Calculated properties

With PET-OMAD-S (machine-learned potential), we obtain for LaInAlGe2 (P3m1) an elastic stiffness constant C44 of 37.02 GPa, a Voigt-Reuss-Hill Poisson ratio ν_VRH of 0.316, a polycrystalline longitudinal sound velocity of 4.057 km s⁻¹, a polycrystalline transverse sound velocity of 2.106 km s⁻¹ and a Debye temperature derived from elastic moduli of 244.2 K.
Calculations on V4Pt (R-3m, No. 166) with PET-MAD-S 1.6 (machine-learned potential) yield an elastic stiffness constant C44 of 75.45 GPa, a Voigt-Reuss-Hill Poisson ratio ν_VRH of 0.344, a polycrystalline longitudinal sound velocity of 5.338 km s⁻¹, a polycrystalline transverse sound velocity of 2.605 km s⁻¹ and a Debye temperature derived from elastic moduli of 365.9 K.
With GGA-PBEsol, we obtain for In4PAs2Sb (P-4m2, No. 115) an elastic stiffness constant C44 of 32.65 GPa, a Voigt-Reuss-Hill Poisson ratio ν_VRH of 0.301, a hardness (Vickers, empirical estimate) of 3.755 GPa, a polycrystalline longitudinal sound velocity of 4.002 km s⁻¹, a polycrystalline transverse sound velocity of 2.135 km s⁻¹ and a Debye temperature derived from elastic moduli of 231.2 K.
With HSEsol, we obtain for FeNi2Ge (Fm-3m, No. 225) an elastic stiffness constant C44 of 112.0 GPa, a max. atomic spin moment m_s of 3.341 μB and a Voigt-Reuss-Hill Poisson ratio ν_VRH of 0.388.
With GGA-PBEsol, we obtain for half-Heusler TaIrGe an elastic stiffness constant C44 of 101.2 GPa, a Voigt-Reuss-Hill Poisson ratio ν_VRH of 0.334, a polycrystalline longitudinal sound velocity of 4.822 km s⁻¹, a polycrystalline transverse sound velocity of 2.410 km s⁻¹ and a Debye temperature derived from elastic moduli of 309.3 K.
With MACE-MPA-0 (machine-learned potential), we obtain for Ag2Cu5 (I4/mmm, No. 139) an elastic stiffness constant C44 of 60.29 GPa, a Voigt-Reuss-Hill Poisson ratio ν_VRH of 0.372, a polycrystalline longitudinal sound velocity of 4.064 km s⁻¹, a polycrystalline transverse sound velocity of 1.834 km s⁻¹ and a Debye temperature derived from elastic moduli of 256.8 K.
With MACE-MPA-0 (machine-learned potential), we obtain for K2NaBi (P63/mmc, No. 194) an elastic stiffness constant C44 of 6.62 GPa, a Voigt-Reuss-Hill Poisson ratio ν_VRH of 0.256, a polycrystalline longitudinal sound velocity of 2.796 km s⁻¹, a polycrystalline transverse sound velocity of 1.602 km s⁻¹ and a Debye temperature derived from elastic moduli of 153.8 K.
With GGA-PBEsol, we obtain for AuRhSe2 (R-3m) an elastic stiffness constant C44 of 13.23 GPa, a Voigt-Reuss-Hill Poisson ratio ν_VRH of 0.381, a polycrystalline longitudinal sound velocity of 3.862 km s⁻¹, a polycrystalline transverse sound velocity of 1.696 km s⁻¹ and a Debye temperature derived from elastic moduli of 205.0 K.
With GFN1-xTB (tight binding), we obtain for SnSi5 (I-4m2) an elastic stiffness constant C44 of 42.12 GPa, a Voigt-Reuss-Hill Poisson ratio ν_VRH of 0.303, a hardness (Vickers, empirical estimate) of 5.567 GPa, a polycrystalline longitudinal sound velocity of 6.519 km s⁻¹, a polycrystalline transverse sound velocity of 3.468 km s⁻¹ and a Debye temperature derived from elastic moduli of 403.4 K.
Calculations on Ag3CuAl2 (P3m1, No. 156) with EAM (force field) yield an elastic stiffness constant C44 of 22.22 GPa, a Voigt-Reuss-Hill Poisson ratio ν_VRH of 0.364, a polycrystalline longitudinal sound velocity of 4.363 km s⁻¹, a polycrystalline transverse sound velocity of 2.017 km s⁻¹ and a Debye temperature derived from elastic moduli of 266.8 K.
Calculations on Mg4SSeTe2 (R3m, No. 160) with PET-OMat-S (machine-learned potential) yield an elastic stiffness constant C44 of 11.94 GPa, a Voigt-Reuss-Hill Poisson ratio ν_VRH of 0.335, a polycrystalline longitudinal sound velocity of 4.242 km s⁻¹, a polycrystalline transverse sound velocity of 2.111 km s⁻¹ and a Debye temperature derived from elastic moduli of 228.3 K.
Calculations on BVO4 (I41/amd, No. 141) with PET-MAD-S 1.6 (machine-learned potential) yield an elastic stiffness constant C44 of 180.5 GPa, a Voigt-Reuss-Hill Poisson ratio ν_VRH of 0.246, a polycrystalline longitudinal sound velocity of 10.35 km s⁻¹, a polycrystalline transverse sound velocity of 6.010 km s⁻¹ and a Debye temperature derived from elastic moduli of 994.5 K.
With rigid-ion Morse (force field), we obtain for TiGe2O6 (P-31m) an elastic stiffness constant C44 of 120.1 GPa, a Voigt-Reuss-Hill Poisson ratio ν_VRH of 0.271, a polycrystalline longitudinal sound velocity of 8.739 km s⁻¹, a polycrystalline transverse sound velocity of 4.902 km s⁻¹ and a Debye temperature derived from elastic moduli of 759.1 K.
With MACE-MPA-0 (machine-learned potential), we obtain for Li4SrAs2 (R-3m, No. 166) an elastic stiffness constant C44 of 22.41 GPa, a Voigt-Reuss-Hill Poisson ratio ν_VRH of 0.194, a polycrystalline longitudinal sound velocity of 4.903 km s⁻¹, a polycrystalline transverse sound velocity of 3.022 km s⁻¹ and a Debye temperature derived from elastic moduli of 370.1 K.
With PET-OMat-S (machine-learned potential), we obtain for Pt4Cu (I4/mmm, No. 139) an elastic stiffness constant C44 of 72.68 GPa, a Voigt-Reuss-Hill Poisson ratio ν_VRH of 0.378, a polycrystalline longitudinal sound velocity of 3.922 km s⁻¹, a polycrystalline transverse sound velocity of 1.735 km s⁻¹ and a Debye temperature derived from elastic moduli of 237.1 K.
With SevenNet-0 (machine-learned potential), we obtain for Ca2MgS3 (P-3m1) an elastic stiffness constant C44 of 29.97 GPa, a Voigt-Reuss-Hill Poisson ratio ν_VRH of 0.313, a polycrystalline longitudinal sound velocity of 6.229 km s⁻¹, a polycrystalline transverse sound velocity of 3.251 km s⁻¹ and a Debye temperature derived from elastic moduli of 389.8 K.